DFT results

fluorinated m-HfO2(-111) (18.3 F nm⁻²) after 4.6 nm⁻² O → 2 F exchanges, one impact of a neutral 25 eV Ar atom, incident along the normal, aimed at a point 0.1 Å from the highest Hf atom, on a line that passes 1.35 Å from F 1.2 Å above the top and 1.67 Å from F 1.0 Å above the top, slab at 0 K, depths below the host's highest atom, negative above it by r²SCAN molecular dynamics (remark: the total energy wasn't well conserved; one trajectory, not a mean) -> rise in potential energy 1.2 fs into the simulation -0.03 eV, rise in potential energy 7.1 fs into the simulation 0.03 eV, rise in potential energy 13 fs into the simulation 0.69 eV, rise in potential energy 19 fs into the simulation 3.86 eV, rise in potential energy 26.8 fs into the simulation 10.71 eV, rise in potential energy 31.4 fs into the simulation 15.35 eV
reconstructed OH-terminated amorphous SiO2 after addition of HCl at 4.1 per nm², recoil ejection of SiCl2 from the surface, kick along the outward normal to the group SiCl2 as a whole, which has 2 Si-O bonds to the surface and whose Si lies 2.29 Å below the highest atom, 1.45 nm² cell at 0 K, one trajectory after a recoil of 24.4 eV by r²SCAN molecular dynamics (remark: a learned potential made the glass) -> rise in potential energy 7.84 fs into the simulation 2.25 eV, rise in potential energy 15.82 fs into the simulation 4.92 eV, rise in potential energy 25.54 fs into the simulation 7.62 eV, rise in potential energy 35.95 fs into the simulation 10.57 eV, rise in potential energy 47.95 fs into the simulation 12.92 eV, rise in potential energy 61.45 fs into the simulation 14.59 eV
Cu(100) without adsorbates, one impact of a neutral 50 eV Ar atom, incident along the normal, on a line that passes 0.95 Å from Cu at the top and 1.75 Å from Cu at the top, slab at 0 K, depths below the host's highest atom, negative above it by r²SCAN molecular dynamics (remark: one trajectory, not a mean) -> rise in potential energy 22.8 fs into the simulation 19.03 eV, rise in potential energy 29.3 fs into the simulation 13.85 eV, rise in potential energy 103.9 fs into the simulation 25.17 eV, rise in potential energy 185.5 fs into the simulation 20.66 eV, rise in potential energy 242.4 fs into the simulation 19.25 eV, rise in potential energy 327.8 fs into the simulation 16.04 eV
bare MgO(100), one impact of a neutral 50 eV Ar atom, incident along the normal, aimed at a point 0.1 Å from the highest atom, which is O, on a line that passes 0.09 Å from O at the top and 0.10 Å from Mg 2.1 Å below the top, slab at 0 K, depths below the host's highest atom, negative above it by r²SCAN molecular dynamics (remark: one trajectory, not a mean) -> rise in potential energy 362.2 fs into the simulation 12.42 eV
(2×1)-reconstructed silicon (100) surface with one fluorine atom bonded to each dimer atom, recoil ejection of SiF from the surface, kick 50° from the outward normal at a random open azimuth to the group SiF as a whole, which has 3 Si-Si bonds to the surface and whose Si lies 1.51 Å below the highest atom, 1.18 nm² cell at 0 K, one trajectory after a recoil of 7.925 eV by r²SCAN molecular dynamics (remark: may be off, as the trajectory didn't conserve energy well) -> rise in potential energy 226.94 fs into the simulation 6.12 eV, rise in potential energy 282.51 fs into the simulation 6.13 eV
clean Al(100) + 18.9 Cl/nm², recoil ejection of AlCl2 from the surface, kick along the outward normal to the group AlCl2 as a whole, which has 2 Al-Cl bonds to the surface and whose Al lies 1.30 Å below the highest atom, 1.27 nm² cell at 0 K, one trajectory after a recoil of 2.353 eV by r²SCAN molecular dynamics (remark: may be off, as the trajectory didn't conserve energy well) -> rise in potential energy 845.45 fs into the simulation 0.56 eV, rise in potential energy 977.91 fs into the simulation 0.60 eV
Si3N4 (amorphous, rearranged, with NH2 and NH), one impact of a neutral 25 eV Cl atom, incident along the normal, on a line that passes 1.12 Å from N 4.2 Å below the top and 0.41 Å from Si 5.2 Å below the top, slab at 0 K, depths below the host's highest atom, negative above it by r²SCAN molecular dynamics (remark: one trajectory, not a mean; a learned potential made the glass) -> rise in potential energy 0.8 fs into the simulation -0.55 eV, rise in potential energy 6.1 fs into the simulation -0.66 eV, rise in potential energy 11.4 fs into the simulation -0.66 eV, rise in potential energy 16.8 fs into the simulation -0.50 eV, rise in potential energy 22.1 fs into the simulation -0.43 eV, rise in potential energy 27.5 fs into the simulation -0.14 eV
Mo(110)-(2×1)-O, 0.5 ML O in threefold hollow sites, one impact of a neutral 25 eV Xe atom, incident along the normal, aimed at a point 0.1 Å from the highest Mo atom, on a line that passes 1.77 Å from O 1.1 Å above the top and 1.78 Å from O 1.1 Å above the top, slab at 0 K, depths below the host's highest atom, negative above it by r²SCAN molecular dynamics (remark: one trajectory, not a mean) -> rise in potential energy 486.2 fs into the simulation 8.61 eV, rise in potential energy 654.2 fs into the simulation 6.02 eV
monolayer hexagonal BN (h-BN), freestanding, one impact of a neutral 25 eV H atom, incident along the normal, on a line that passes 0.71 Å from B at the top and 0.73 Å from N at the top, slab at 0 K, depths below the host's highest atom, negative above it by r²SCAN molecular dynamics (remark: one trajectory, not a mean) -> rise in potential energy 0.1 fs into the simulation -0.04 eV, rise in potential energy 1 fs into the simulation 0.01 eV, rise in potential energy 2 fs into the simulation 0.46 eV, rise in potential energy 2.9 fs into the simulation 2.35 eV, rise in potential energy 3.8 fs into the simulation 10.50 eV, rise in potential energy 3.9 fs into the simulation 12.27 eV
restructured form of amorphous Al2O3 with F, one impact of a neutral 25 eV Ar atom, incident along the normal, aimed at a point 0.1 Å from the highest atom, which is F, on a line that passes 0.07 Å from F 1.3 Å above the top and 0.98 Å from Al at the top, slab at 0 K, depths below the host's highest atom, negative above it by r²SCAN molecular dynamics (remark: one trajectory, not a mean; a learned potential made the glass) -> rise in potential energy 100.9 fs into the simulation 14.77 eV, rise in potential energy 142.9 fs into the simulation 12.13 eV, rise in potential energy 181.9 fs into the simulation 10.72 eV, rise in potential energy 237.7 fs into the simulation 10.17 eV, rise in potential energy 264.7 fs into the simulation 9.83 eV, rise in potential energy 306.7 fs into the simulation 8.85 eV
(2×1)-reconstructed germanium (100) surface with one chlorine atom bonded to each dimer atom, one impact of a neutral 25 eV Ar atom, incident along the normal, on a line that passes 0.71 Å from Ge 2.6 Å below the top and 1.29 Å from Ge 4.0 Å below the top, slab at 0 K, depths below the host's highest atom, negative above it by r²SCAN molecular dynamics (remark: one trajectory, not a mean) -> rise in potential energy 1.2 fs into the simulation -0.03 eV, rise in potential energy 7.1 fs into the simulation 0.04 eV, rise in potential energy 13 fs into the simulation 0.43 eV, rise in potential energy 19 fs into the simulation 1.41 eV, rise in potential energy 25.2 fs into the simulation 2.19 eV, rise in potential energy 31.4 fs into the simulation 1.61 eV
W(110) without adsorbates, one impact of a neutral 50 eV Ar atom, incident at 30° from the normal, on a line that passes 0.55 Å from W at the top and 0.63 Å from W 2.1 Å below the top, slab at 0 K, depths below the host's highest atom, negative above it by r²SCAN molecular dynamics (remark: one trajectory, not a mean) -> rise in potential energy 24.4 fs into the simulation 34.75 eV, rise in potential energy 30.1 fs into the simulation 7.91 eV, rise in potential energy 41.4 fs into the simulation 5.26 eV, rise in potential energy 52.2 fs into the simulation 9.96 eV, rise in potential energy 57.7 fs into the simulation 10.86 eV, rise in potential energy 68.5 fs into the simulation 10.18 eV
Pt(111) without adsorbates, recoil ejection of Pt from the surface, kick along the outward normal to the Pt atom, which has 9 Pt-Pt bonds to the surface and is outermost, 0.80 nm² cell at 0 K, one trajectory after a recoil of 7.781 eV by r²SCAN molecular dynamics -> rise in potential energy 204.23 fs into the simulation 6.83 eV, rise in potential energy 270.23 fs into the simulation 6.96 eV
initially bare TiN(100), after adding 8.4 Cl per nm², one impact of a neutral 50 eV Ar atom, incident along the normal, aimed at a point 0.1 Å from the highest atom, which is Cl, on a line that passes 0.10 Å from Cl 2.2 Å above the top and 0.10 Å from Ti at the top, slab at 0 K, depths below the host's highest atom, negative above it by r²SCAN molecular dynamics (remark: one trajectory, not a mean) -> rise in potential energy 45.4 fs into the simulation 26.75 eV, rise in potential energy 70 fs into the simulation 30.41 eV, rise in potential energy 94.6 fs into the simulation 31.37 eV, rise in potential energy 119.5 fs into the simulation 28.68 eV, rise in potential energy 164 fs into the simulation 26.70 eV, rise in potential energy 186.5 fs into the simulation 26.81 eV
single-layer MoS2 nanosheet, one impact of a neutral 25 eV Cl atom, incident along the normal, on a line that passes 1.44 Å from S at the top and 1.89 Å from S at the top, slab at 0 K, depths below the host's highest atom, negative above it by r²SCAN molecular dynamics (remark: the total energy wasn't well conserved; one trajectory, not a mean) -> rise in potential energy 29.9 fs into the simulation 11.00 eV, rise in potential energy 39.3 fs into the simulation 12.47 eV, rise in potential energy 182.4 fs into the simulation 15.09 eV, rise in potential energy 322 fs into the simulation 12.29 eV, rise in potential energy 489.9 fs into the simulation 9.23 eV, rise in potential energy 700.2 fs into the simulation 9.76 eV
restructured bare β-Ga2O3(010) surface, recoil ejection of Ga from the surface, kick 25° from the outward normal at a random open azimuth to the Ga atom, which has 4 Ga-O bonds to the surface and lies 0.29 Å below the highest atom, 1.37 nm² cell at 0 K, one trajectory after a recoil of 15.52 eV by r²SCAN molecular dynamics -> rise in potential energy 82.35 fs into the simulation 9.53 eV, rise in potential energy 99.75 fs into the simulation 9.98 eV, rise in potential energy 118.31 fs into the simulation 10.42 eV, rise in potential energy 137.75 fs into the simulation 10.46 eV
clean Si0.5Ge0.5(100) p(2x2) slab with tilted dimers, recoil ejection of Ge from the surface, kick along the outward normal to the Ge atom, which has 3 Ge-Ge and 1 Ge-Si bonds to the surface and lies 1.50 Å below the highest atom, 1.22 nm² cell at 0 K, one trajectory after a recoil of 9.73 eV by r²SCAN molecular dynamics -> rise in potential energy 10.19 fs into the simulation 0.80 eV, rise in potential energy 21.73 fs into the simulation 2.11 eV, rise in potential energy 34.34 fs into the simulation 2.68 eV, rise in potential energy 45.49 fs into the simulation 3.06 eV, rise in potential energy 59.56 fs into the simulation 3.76 eV, rise in potential energy 74.88 fs into the simulation 4.63 eV
Fe(100) without adsorbates, recoil ejection of Fe from the surface, kick along the outward normal to the Fe atom, which has 9 Fe-Fe bonds to the surface and is outermost, 0.65 nm² cell at 0 K, one trajectory after a recoil of 5.865 eV by r²SCAN molecular dynamics -> rise in potential energy 137.11 fs into the simulation 5.16 eV, rise in potential energy 170.74 fs into the simulation 5.30 eV
initially bare GaAs(110), then modified (added Cl: 8.9 per nm²), recoil ejection of GaCl3 from the surface, kick along the outward normal to the group GaCl3 as a whole, which has 1 Ga-Cl bond to the surface and whose Ga lies 1.78 Å below the highest atom, 1.35 nm² cell at 0 K, one trajectory after a recoil of 0.6829 eV by r²SCAN molecular dynamics -> rise in potential energy 60.88 fs into the simulation 0.13 eV, rise in potential energy 136.79 fs into the simulation 0.28 eV, rise in potential energy 226.1 fs into the simulation 0.38 eV, rise in potential energy 333.27 fs into the simulation 0.44 eV, rise in potential energy 471.7 fs into the simulation 0.48 eV